First-principles data

| formula | space group | case | theory | result |
|---|---|---|---|---|
| Rb$_2$LiAlF$_6$ | R$\bar{3}$m | spin-restricted | DFT-PBE | ΔE$_f$ -3.2 eV/atom |
| Re$_3$S$_2$Br$_5$ | R3 | - | r2SCAN+rVV10 | average volume per atom 29 Å3/atom |
| Ce3Ni2Si2N3 | I4/mmm | - | DFT-r2SCAN | maximum on-site magnetic moment 0.73 Bohr magnetons; magnetic polarization J 0.00 T; magnitude of the spin polarization at the Fermi level 0.0 %; energy gain of the FM state over the most stable alternative spin configuration -16 meV per magnetic atom |
| Ca$_6$Sn$_2$Ge | P$\bar{6}$2m | - | DFT-r2SCAN | calculated energy gap 0.1 eV |